## (314̄0) 180° domain wall in wurtzite InN, an IDB* with a kink every 3½ cells, whose step moves those kinks
r2SCAN+rVV10 results
remark: one structure has almost no gap
In mean bond length (domain interior): 2.158 Å
mean In bond length at the domain wall: 2.154 Å
mean bond length about In atoms at the energy maximum along the wall-migration path: 2.151 Å

## α-PbO₂-type TiO₂ supercell of 8 formula units with 4 Ti replaced by In and another 4 by Ta, lowest arrangement found, stress-free, space group P2/c
r2SCAN+rVV10 results
remark: not checked against measurements; the α-PbO2-type cell's phonons weren't tested
mean distance between indium and its coordinating neighbours: 2.158 Å
In effective coordination number: 5.9
mean distance between tantalum and its coordinating neighbours: 1.972 Å
Ta effective coordination number: 5.6